Simulation summary

We ran DFT-HSE06 on Li$_2$BaSrBi$_2$ in P-3m1, #164 and found that its volume is 31.3 Å³ per atom.

When the (100) face of niobium tetratelluride in P4/mcc, #124 (19.5 Å thick film) is calculated with r2SCAN+SOC, the work function is 4.83 eV.

When a 2D slab of CuV$_2$F$_{12}$ in P-1, #2 (1L) is calculated with BEEF-vdW, the largest spin moment on one atom is 0.721 μB.

We ran mBEEF on the (010) face of CrPdAs in Pnma, #62 (5.7 Å thick film) and found that its work function is 4.71 eV.

When the (110) face of W$_2$Mo$_3$ in I4/mmm, #139 (8.9 Å thick film) is calculated with EAM (force field), the surface energy is 2.35 J/m².

We ran DFT-PBEsol on a neutral Cl vacancy in H6CoN2Cl2 in Imma (44-atom cell) and found that its mean outward shift of the defect site's first shell of neighbours is 0.086 Å and its largest shift of a host atom is 0.402 Å.

When the (11-20) face of BaZrP$_2$ in R-3m, #166 (3.9 Å thick film) is calculated with HSE12s, the theoretical band gap is 1.67 eV.

We ran DFT-r2SCAN on Zr$_6$IrSe$_2$ in P-62m, #189 and found that its density of states within about 0.4 eV of the Fermi level is 0.607 states/eV per atom.

When V$_2$Ru in P-3m1, #164 is calculated with DFT-r2SCAN, the lattice constant a is 4.210 Å, the lattice constant c is 5.156 Å, the density is 8.518 g/cm³, the mean distance to the nearest neighbour is 2.556 Å and the shortest distance between two atoms is 2.547 Å.

We ran DFT-HSE06 on the (100) surface of CaRh2GaGe in I4mm (6.2 Å film) and found that its work function is 3.98 eV.

We ran PBEsol+D3(BJ) on a 2D slab of SbSeCl in R-3m, #166 (3-layer) and found that its theoretical band gap is 0.90 eV.

We ran DFT-HSE06 on the (11-20) surface of BaZnSi in P63/mmc (4.3 Å film) and found that its ionization potential is 2.90 eV.

We ran SCAN+rVV10 on ZrTiMoO$_6$ in P1, #1 and found that its net moment is 0.22 μB per atom.

We ran DFT-r2SCAN on Mg$_2$CdZn$_2$Te$_5$ in I-4m2, #119 and found that its mean electron mass is 0.15 electron masses.

We ran DFT-r2SCAN on a neutral Si-on-Zn antisite in SrZn4Si3 in P4/mmm (32-atom cell) and found that its density of states within about 0.4 eV of the Fermi level is 0.184 states/eV per atom.

When W substituting for Ti in TiNi2ZnAl4 in C2/m (1 in 4) is calculated with HISS, the density of states within about 0.4 eV of the Fermi level is 0.224 states/eV per atom.

We ran PET-MAD-S 1.6 (machine-learned potential) on AgCd2AlS4 in I-42m and found that its lowest optical phonon at the zone centre (negative if imaginary) is 45.46 cm⁻¹.

When the (110) face of Zn$_2$SeTe in I-42d, #122 (18.6 Å thick film) is calculated with DFT-r2SCAN, the ionization potential is 5.66 eV.

When the (100) face of Fe$_2$Co$_5$Si in Pbam, #55 (9.6 Å thick film) is calculated with DFT-PBEsol, the net moment is 1.43 μB per atom.

We ran DFT-PBEsol on TaPdCu$_4$ in F-43m, #216 and found that its density of states within about 0.4 eV of the Fermi level is 0.464 states/eV per atom.

When the (010) face of KZrSe$_2$F in P2$_1$/m, #11 (3.8 Å thick film) is calculated with r2SCAN+SOC, the electron affinity is 3.80 eV.

We ran HSEsol on a 2D slab of ZrSnSe$_4$ and found that its electron affinity is 6.04 eV.

When a neutral H interstitial defect ($\mathrm{H_{i}}$) in CaMnOS in Cmc2$_1$, #36 (32-atom host supercell) is calculated with DFT-HSE06 (remark: not the ground state), the theoretical widest gap near the Fermi level is 1.803 eV, the theoretical gap between filled and empty levels is 1.803 eV, the net spin moment of the cell is 39 μB and the largest spin moment on one atom is 4.163 μB.

When the (100) surface of HfZrSn in Pnma (11.7 Å film) is calculated with r2SCAN+SOC, the work function is 3.67 eV.